DFT results

AuLiS (No. 70) / GGA-PBE / total magnetic moment per atom 0.00 μ_B/atom
CoPt3 (Pm-3m) / r²SCAN / theoretical density 18.44 g cm⁻³ / ΔE vs. competing phases -4 meV atom⁻¹ / cohesive energy 5.58 eV/atom / N(EF) 0.79 per eV per atom
Na2LuYS4 (R-3m) / r²SCAN / V/N 22.1 Å3/atom
LiCrVTe3 (R-3) / r2SCAN+rVV10 / E_f -0.68 eV/atom
CrF4Li (No. 65) / r²SCAN / calculated band-gap energy 2.75 eV
Mg3Ni4O8 (No. 166) / r2SCAN+U / calculated direct band gap 1.53 eV
C2K2MgO6 (No. 166), spin-paired calculation / r²SCAN / E_f -2.06 eV/atom
CsNb2O4 (No. 25) / r²SCAN / V/N 16.1 Å3/atom
BNU (No. 63) / r2SCAN, from the elastic constants / longitudinal sound velocity vl (polycrystalline average) 5.61 km/s / transverse elastic wave velocity vt of the polycrystalline material 3.45 km/s / θD from the elastic constants Cij 495 K
MoNaO3 (No. 2) / r2SCAN+U / highest magnetic moment on any atom 0.50 μ_B / saturation magnetic polarisation Js 0.18 T / energy of the lowest non-ferromagnetic order relative to the ferromagnetic state 1 meV per magnetic atom
WMoTe4 (Pmma) / r2SCAN+rVV10 / E_f -0.20 eV/atom
F9Hg3Rb2 (No. 164) / r²SCAN / modulus of elasticity in shear 17 GPa / Young modulus 46 GPa
AlLa2O6Sc (No. 225) / GGA-PBE / theoretical density 6.08 g cm⁻³ / ΔE vs. competing phases 78 meV atom⁻¹ / cohesive energy 6.79 eV/atom
AsFe2PSr (No. 107) / r²SCAN / V/N 18.9 Å3/atom
CsO6PS (No. 4) / r2SCAN+rVV10 / E_f -1.98 eV/atom
AlCsF4 (No. 88) / r2SCAN+rVV10 / theoretical density 3.42 g cm⁻³ / ΔE vs. competing phases 97 meV atom⁻¹ / cohesive energy 4.95 eV/atom
Fe3Na5O8 (No. 96) / r2SCAN+U / highest magnetic moment on any atom 3.94 μ_B / saturation magnetic polarisation Js 0.00 T / energy of the lowest non-ferromagnetic order relative to the ferromagnetic state -19 meV per magnetic atom
Nb2Re (No. 139) / r²SCAN / bulk modulus B 240 GPa
MnO3Zn2 (No. 157) / r2SCAN+U / total magnetic moment per atom 0.00 μ_B/atom
O (C2/m) / r2SCAN+D4 / calculated band-gap energy 1.28 eV
NiAs2O4 (P42/mbc) / r²SCAN / highest magnetic moment on any atom 1.64 μ_B / saturation magnetic polarisation Js 0.00 T / energy of the lowest non-ferromagnetic order relative to the ferromagnetic state -12 meV per magnetic atom
BiCaI6Na (No. 149) / vdW-DF-cx / theoretical density 4.79 g cm⁻³
Au3LaSb2 (No. 129) / r²SCAN / bulk modulus B 81 GPa
Hf4O13Ta2 (No. 46), start: r²SCAN / G₀W₀@r2SCAN / lowest direct QP gap from one-shot GW starting from r2SCAN 4.64 eV / direct QP gap minus fundamental QP gap (G_0W_0 from r2SCAN) 0.02 eV
HgO3V (No. 2) / r2SCAN+rVV10 / V/N 14.0 Å3/atom
LiO2V (No. 186) / r²SCAN / theoretical density 4.23 g cm⁻³ / ΔE vs. competing phases 77 meV atom⁻¹ / cohesive energy 5.49 eV/atom [experiment: LiO2V (R-3m): density 4.4 g/cm³]
O6RaRu2 (No. 162) / r2SCAN linear response, mean field / T_N^MFA (linear response) 942 K
AlMn2TlZr2 (No. 63) / r²SCAN / V/N 18.6 Å3/atom
PtS2Tl2 (No. 62) / r2SCAN+rVV10 / total magnetic moment per atom 0.00 μ_B/atom
AlCsTe2 (No. 140) / r²SCAN / E_f -0.98 eV/atom
U2CoOs (P213) / r²SCAN / V/N 16.6 Å3/atom
AlCuF6K (No. 113) / r2SCAN+rVV10 / theoretical density 3.51 g cm⁻³ / ΔE vs. competing phases 49 meV atom⁻¹ / cohesive energy 4.61 eV/atom